With transition-state theory on optB88-vdW//r2SCAN+rVV10, we obtain for the reaction Co(CO)3(NO) → Co(CO)3* + NO* at a full inhibitor layer of butanethiol (bound by BuSH → C4H9S* + ½ H2; 6.1 per nm²) on clean (111) surface of copper (1.48 nm² cell, gas at 10 Pa) (remark: not checked against measurements; from a constrained structure, not a true saddle; the inhibitors move aside, over an unknown barrier; with estimated vibrations) an Ea(from adsorbed state, 250 °C) in the Arrhenius rate law of 3.61 eV, a log10 of the rate constant from the adsorbed state in s⁻¹ at 250 °C of -22.5 and a log10 of the reaction probability at 250 °C of -36.1.